DFT results

compound  case  theory  remark  polar displacement of the metal atoms along the metal–oxygen chains [Å]
1L-NbOF2 in the NbOI2-type phase  polar input structure, geometry optimized  r2SCAN+rVV10  this method missed its lab check; another form is lower than the polar one  0.083
NbOI2-type monolayer of TaOClBr (Cl above, Br below)  polar input structure, geometry optimized  r2SCAN  the same calculation in r2SCAN+rVV10 missed its lab check; it has no polar well  0.000